phonons alone in r2SCAN, at 300 K run on Al2Ga2K (I4/mmm) finished: electronic mean free path ℓ at room temperature calculated with r²SCAN = 15.6 nm
phonons alone in r2SCAN, at 300 K run on Au2Th (P6/mmm) finished: electronic mean free path ℓ at room temperature calculated with r²SCAN = 8.2 nm
phonons alone in r2SCAN, at 300 K run on CaH5NiY (I4mm) finished: electronic mean free path ℓ at room temperature calculated with r²SCAN = 19.2 nm
phonons alone in r2SCAN, at 300 K run on CsCl-type InLa finished: electronic mean free path ℓ at room temperature calculated with r²SCAN = 8.8 nm